DFT (PBEsol) run on Ti5Ga11 (P4mm), molybdenum incorporated on the titanium sublattice (site 1 of 5), 20% Mo finished: D(E) averaged from about 0.4 eV below to about 0.4 eV above E_F = 0.493 states/eV per atom, spin polarization around the Fermi energy = 6.05 %, cell spin magnetic moment = 0.591 μB, largest local spin magnetic moment μ_spin = 0.538 μB
HSE12 run on Hf3ZrC3N (Cm), neutral carbon vacancy (site 3 of 6), 48-atom cell finished: D(E) averaged from about 0.4 eV below to about 0.4 eV above E_F = 0.143 states/eV per atom
DFT-LDA run on Ba4AgZn (P4/mmm), palladium incorporated on the silver sublattice, 11.1% Pd finished: D(E) averaged from about 0.4 eV below to about 0.4 eV above E_F = 0.948 states/eV per atom
SCAN run on Ba2C2Br (C2/c) (remark: doubtful: the average over energy may be far from the value at the Fermi level itself, and can even change the other way) finished: D(E) averaged from about 0.4 eV below to about 0.4 eV above E_F = 0.366 states/eV per atom
DFT-LDA run on dinickel silicide (P-62m) finished: D(E) averaged from about 0.4 eV below to about 0.4 eV above E_F = 0.440 states/eV per atom
DFT (PBEsol) run on VRh2Pt (Ama2) finished: D(E) averaged from about 0.4 eV below to about 0.4 eV above E_F = 0.808 states/eV per atom
GAM run on YZr2Ga9 (P4/mmm), tantalum incorporated on the zirconium sublattice, 1 in 4 finished: D(E) averaged from about 0.4 eV below to about 0.4 eV above E_F = 0.409 states/eV per atom
r2SCAN meta-GGA run on Au3O4 (P2_1/c), palladium incorporated on the gold sublattice (site 2 of 2), 1 in 12 finished: D(E) averaged from about 0.4 eV below to about 0.4 eV above E_F = 0.333 states/eV per atom
DFT (PBEsol) run on WHf2S6 (P-31m) finished: D(E) averaged from about 0.4 eV below to about 0.4 eV above E_F = 0.545 states/eV per atom
DFT (PBEsol) run on TiNiAl5 (R3m), Cd substituting for Al (site 5 of 5), 1 in 20 finished: D(E) averaged from about 0.4 eV below to about 0.4 eV above E_F = 0.547 states/eV per atom
HISS run on Pt3Cu2Al10 (C2/m) (remark: doubtful) finished: D(E) averaged from about 0.4 eV below to about 0.4 eV above E_F = 0.304 states/eV per atom
DFT-LDA run on niobium diselenide (P-6m2) finished: D(E) averaged from about 0.4 eV below to about 0.4 eV above E_F = 0.761 states/eV per atom
HSE06 hybrid DFT run on Sr3InO (Pm-3m), tin incorporated on the indium sublattice, 1 in 7 (remark: doubtful: the average over energy may be far from the value at the Fermi level itself, and can even change the other way) finished: D(E) averaged from about 0.4 eV below to about 0.4 eV above E_F = 0.506 states/eV per atom
r2SCAN meta-GGA run on ordered La3Sb0.5As1.5Bi (C2) finished: D(E) averaged from about 0.4 eV below to about 0.4 eV above E_F = 0.142 states/eV per atom
DFT (PBEsol) run on MgTi3C (Pm-3m), In substituting for Mg, 1 in 8 finished: D(E) averaged from about 0.4 eV below to about 0.4 eV above E_F = 0.633 states/eV per atom
r2SCAN meta-GGA run on Sr2Ag3In4Sn (P-4m2), neutral silver vacancy (5-fold site), 30-atom cell finished: D(E) averaged from about 0.4 eV below to about 0.4 eV above E_F = 0.418 states/eV per atom
HSE06 hybrid DFT run on RhZn2Ga (P6_3/mmc), neutral zinc-on-gallium antisite defect, 32-atom cell finished: D(E) averaged from about 0.4 eV below to about 0.4 eV above E_F = 0.382 states/eV per atom
SCAN+rVV10 run on Sr2Rh4GeSb3 (P-4m2), neutral rhodium vacancy (site 1 of 3), 30-atom cell finished: D(E) averaged from about 0.4 eV below to about 0.4 eV above E_F = 0.567 states/eV per atom
DFT-LDA run on ordered V2In0.5Al0.5C (P-6m2), silicon incorporated on the indium sublattice, 1 in 4 finished: D(E) averaged from about 0.4 eV below to about 0.4 eV above E_F = 0.618 states/eV per atom
r2SCAN meta-GGA run on Ti12NiAl3 (P4/mmm) finished: D(E) averaged from about 0.4 eV below to about 0.4 eV above E_F = 1.171 states/eV per atom
HSE06 hybrid DFT run on V4W3Mn (P4/mmm), neutral tungsten vacancy (8-fold site), 32-atom cell finished: D(E) averaged from about 0.4 eV below to about 0.4 eV above E_F = 0.606 states/eV per atom
DFT-LDA run on Y2Ge2Bi (P4/mbm) finished: D(E) averaged from about 0.4 eV below to about 0.4 eV above E_F = 0.575 states/eV per atom
HSE06 hybrid DFT run on Pt7Cu (Fm-3m), lithium incorporated on the copper sublattice, 1 in 4 finished: D(E) averaged from about 0.4 eV below to about 0.4 eV above E_F = 0.838 states/eV per atom
HSE12 run on Cu2InSe2S (Cc), neutral selenium vacancy (next to 3 Cu and 1 In), 36-atom cell finished: D(E) averaged from about 0.4 eV below to about 0.4 eV above E_F = 0.309 states/eV per atom
optB86b-vdW run on WTiV2O8 (Cmmm), tantalum incorporated on the vanadium sublattice, 1 in 4 finished: D(E) averaged from about 0.4 eV below to about 0.4 eV above E_F = 0.439 states/eV per atom, spin polarization around the Fermi energy = 54.81 %, cell spin magnetic moment = 6.197 μB, largest local spin magnetic moment μ_spin = 1.886 μB
HSE06 hybrid DFT run on rock-salt HfC (Fm-3m), Cd substituting for Hf, 1 in 16 finished: D(E) averaged from about 0.4 eV below to about 0.4 eV above E_F = 0.166 states/eV per atom
AM05 run on Ti2Ni3Cu (P-3m1), neutral Ni-on-Ti antisite, 36-atom cell (remark: doubtful: a reported test of magnetic order or of stability may not show what is said of it) finished: D(E) averaged from about 0.4 eV below to about 0.4 eV above E_F = 0.825 states/eV per atom
HSE06 hybrid DFT run on BeNi2Si (P4/mmm) finished: D(E) averaged from about 0.4 eV below to about 0.4 eV above E_F = 0.308 states/eV per atom
BEEF-vdW run on Nb5W2Mo5 (C2/m), neutral niobium vacancy (next to 6 Mo, 6 Nb and 2 W), 36-atom cell finished: D(E) averaged from about 0.4 eV below to about 0.4 eV above E_F = 0.716 states/eV per atom
BEEF-vdW run on MnFe3Al4 (P4/mmm), cobalt incorporated on the iron sublattice (site 2 of 2), 1 in 12 finished: D(E) averaged from about 0.4 eV below to about 0.4 eV above E_F = 0.904 states/eV per atom, spin polarization around the Fermi energy = -29.74 %, cell spin magnetic moment = 16.11 μB, largest local spin magnetic moment μ_spin = 2.456 μB
r2SCAN meta-GGA run on metallic rhodium (Fm-3m), magnesium substitutional, 1 in 27 finished: D(E) averaged from about 0.4 eV below to about 0.4 eV above E_F = 1.335 states/eV per atom
DFT (PBEsol) run on Ti4FeZn (P4/mmm), neutral Fe vacancy, 24-atom cell finished: D(E) averaged from about 0.4 eV below to about 0.4 eV above E_F = 0.873 states/eV per atom